Computed values

When Ca2La3N4(201) [C2/m, No. 12] is calculated with r²SCAN, the surface energy per unit area is 0.67 J/m2.

We ran r²SCAN on Ba7Ta8O24(310) [Pm-3m, No. 221] and found that its surface energy per unit area is 1.26 J/m2.

We ran r2SCAN+rVV10 on Ba2Ir(10-13) [P63/mmc, No. 194] and found that its surface energy per unit area is 0.30 J/m2.

When LiB3N(0001) [P-3m1, No. 164] is calculated with r²SCAN, the surface energy per unit area is 0.68 J/m2.